Calculated properties

two-step (AB) thermal ALD of Ir on single-crystal Ir(100), A = Ir(CH2CHCH2)(CO)3, B = NH3, doses: 10 Pa for 2 s then 100 Pa for 10 s, with 5 s purges / a mean-field microkinetic model on r2SCAN+rVV10//rev-vdW-DF2 (worse than guessing on published processes) (remark: this model missed its lab check; the precursor already loosens a ligand as it lands; the model has no sink for the precursor's carbon, so any that stays limits growth; unlimited, CVD-like growth from an endless supply of gas, with solid C favoured) / net Ir GPC at 300 °C: 1.5 atoms/nm² / net Ir GPC at 400 °C: 46 atoms/nm²